DFT results

| compound | symmetry | system | functional | remark | result |
|---|---|---|---|---|---|
| AuO2 | Cmcm | +3% biaxial strain in the (001) plane, other dimensions held | PBE+D3(BJ) | doubtful | average nearest-neighbor distance 2.035 Å; minimum first-shell distance around Au 2.034 Å; maximum distance from Au to its first-shell neighbors 2.036 Å |
| K₃AgCr₂O₈ | P3̄m1, #164 | +3.38% shear strain between [0001] and [1-100] | PBE | - | average nearest-neighbor distance 1.939 Å; minimum first-shell distance around Ag 2.389 Å; maximum distance from Ag to its first-shell neighbors 2.481 Å |
| WZ aluminum arsenide | - | on the lattice of GaAs | PBEsol | - | average nearest-neighbor distance 2.449 Å; average of the 4 shortest interatomic distances from the Al site 2.452 Å |
| indium | Cmce, #64 | - | PBEsol | - | average nearest-neighbor distance 2.841 Å; a-axis lattice constant 5.175 Å; lattice parameter b 8.672 Å; lattice constant c 5.051 Å; average of the 7 shortest interatomic distances from the In site 3.051 Å |
| zinc oxide | Fm3̄m, #225 | on the lattice of NiO | PBEsol | - | average nearest-neighbor distance 2.057 Å; average of the 6 shortest interatomic distances from the Zn site 2.057 Å |
| defect chalcopyrite zinc thiogallate | - | - | PBEsol | doubtful | average nearest-neighbor distance 2.290 Å; minimum nearest-neighbour distance for Ga 2.283 Å |
| GaScO₃ | R3̄, #148 | on the lattice of GaAlO3 | PBEsol | - | average nearest-neighbor distance 1.869 Å; average of the 6 shortest interatomic distances from the Sc site 2.016 Å |
| BiSbTe₂ | P3m1, #156 | on the lattice of BiSbSe2 | PBE+D3(BJ) | - | average nearest-neighbor distance 2.966 Å; average distance from the Te site to its first coordination shell 3.026 Å |
| KNaNiF₄ | Fmm2, #42 | -1.5% biaxial strain in the (001) plane, other dimensions held | r2SCAN | - | average nearest-neighbor distance 2.091 Å; minimum first-shell distance around K 2.431 Å; maximum distance from K to its first-shell neighbors 2.757 Å |
| Si5C3 | Cm | -2.4% biaxial strain in the (001) plane, other dimensions held | r2SCAN | - | average nearest-neighbor distance 1.831 Å; minimum first-shell distance around Si 1.848 Å; maximum distance from Si to its first-shell neighbors 2.249 Å |
| HfZrTi2Si4 | Pm | +3% uniaxial strain along [001], other dimensions held | PBE | - | average nearest-neighbor distance 2.558 Å; minimum first-shell distance around Hf 2.675 Å; maximum distance from Hf to its first-shell neighbors 2.889 Å |
| GeSb₂Se₄ | - | sheet, +1.2% biaxial strain in its plane | rev-vdW-DF2 | - | average nearest-neighbor distance 2.793 Å; thickness d from the bottommost to the topmost atom 10.39 Å; minimum first-shell distance around Ge 2.652 Å; maximum distance from Ge to its first-shell neighbors 2.652 Å |
| NbSSe | - | sheet | LDA | - | average nearest-neighbor distance 2.487 Å; thickness d from the bottommost to the topmost atom 3.210 Å; a-axis lattice constant 3.342 Å; average of the 6 shortest interatomic distances from the Nb site 2.511 Å |
| Cd₂SnGeO₆ | R3, #146 | on the lattice of Zn2SnGeO6 | PBEsol | - | average nearest-neighbor distance 1.921 Å; average of the 3 shortest interatomic distances from the Cd site 2.114 Å |
| La7Ni3 | P63mc | +1.5% shear strain between [11-20] and [0001] | PBEsol | - | average nearest-neighbor distance 2.813 Å; minimum first-shell distance around La 2.781 Å; maximum distance from La to its first-shell neighbors 3.066 Å |
| rubidium telluride | Fm3̄m, #225 | on the lattice of K2Te | r2SCAN | - | average nearest-neighbor distance 3.544 Å; average of the 4 shortest interatomic distances from the Rb site 3.544 Å |
| lutetium pyrosilicate | C2/m, #12 | on the lattice of In2Si2O7 | PBE | - | average nearest-neighbor distance 1.729 Å; average of the 6 shortest interatomic distances from the Lu site 2.211 Å |
| Sr₂HfZrO₆ | I4/m, #87 | -1.5% biaxial strain in the (001) plane, other dimensions held | PBE | - | average nearest-neighbor distance 2.177 Å; minimum first-shell distance around O 2.066 Å; maximum distance from O to its first-shell neighbors 2.101 Å |
| HfNbO₄ | P2₁2₁2, #18 | on the lattice of HfTiO4 | r2SCAN | - | average nearest-neighbor distance 1.960 Å; average of the 6 shortest interatomic distances from the Nb site 2.026 Å |
| FeZnTe2 | P-4m2 | +3.6% biaxial strain in the (001) plane, other dimensions held | rev-vdW-DF2 | - | average nearest-neighbor distance 2.677 Å; minimum first-shell distance around Te 2.677 Å; maximum distance from Te to its first-shell neighbors 2.677 Å |
| AuAgIn₆ | R3̄m, #166 | on the lattice of AuAgTl6 | PBE | - | average nearest-neighbor distance 3.056 Å; average distance from the In site to its first coordination shell 3.528 Å |
| YHf₂Zr | Pmm2, #25 | +3.6% uniaxial strain along [001], other dimensions held | PBEsol | - | average nearest-neighbor distance 3.163 Å; minimum first-shell distance around Hf 3.120 Å; maximum distance from Hf to its first-shell neighbors 3.534 Å |
| YSc₂GaN₄ | P4mm, #99 | on the lattice of YSc2InN4 | PBE | - | average nearest-neighbor distance 2.165 Å; average of the 5 shortest interatomic distances from the Ga site 2.277 Å |
| Hf3TaS3Se5 | - | sheet, +2% biaxial strain in its plane | LDA | - | average nearest-neighbor distance 2.539 Å; thickness d from the bottommost to the topmost atom 3.208 Å; minimum first-shell distance around Se 2.584 Å; maximum distance from Se to its first-shell neighbors 2.664 Å |